First-principles data

At the r2SCAN level, TbIrGe (space group Pnma) shows a B_0 of 145 GPa. According to r2SCAN, Ba2HfIrO6 (space group Fm-3m) has a highest-frequency O NQR line of 1.48 MHz. At the r2SCAN+rVV10 level, spinel Lu2MnSe4 shows a convex hull distance ΔE_hull of 9 meV per atom, an atomisation energy per atom of 5.10 eV/atom and a density ρ of 6.55 g cm⁻³. According to r2SCAN, CrMn6Ge6 (space group P6/mmm) has an atomic volume of 14.1 Å^3/atom. According to r2SCAN+U shifted to the HSE06 gap, BaMnV2O8 (space group P-3) has a n(0) of 2.13, a high-frequency dielectric constant ε_∞ of 4.55, a real part of the complex refractive index at 589 nm of 2.22, a long-wavelength birefringence of 0.001, an optical birefringence at 589 nm of 0.019 and a V-number of 16. According to r2SCAN, Sc4TiAu5 (space group P4/mmm) has a number of electrons in occupied 3d states per Sc atom of 1.9, a mean energy of the filled scandium 3d states measured from the Fermi level of -2.47 eV, a number of electrons in occupied 3d states per Ti atom of 2.9, a mean energy of the filled titanium 3d states measured from the Fermi level of -1.58 eV, a number of electrons in occupied 5d states per Au atom of 9.6 and a mean energy of the filled gold 5d states measured from the Fermi level of -5.20 eV. At the r2SCAN+U level, SrNiRu2O8 (space group C2/m) shows a number of electrons in occupied 3d states per Ni atom of 8.2, a VBM-referenced center of mass of the occupied Ni 3d partial DOS of -3.64 eV, a number of electrons in occupied 4d states per Ru atom of 5.4, a VBM-referenced center of mass of the occupied Ru 4d partial DOS of -5.81 eV, a number of electrons in occupied 2p states per O atom of 4.8 and a VBM-referenced center of mass of the occupied O 2p partial DOS of -4.20 eV. At the r2SCAN+rVV10 level, C32H32N2O4Zn (space group C2) shows a convex hull distance ΔE_hull of 184 meV per atom, an atomisation energy per atom of 4.98 eV/atom and a density ρ of 1.48 g cm⁻³.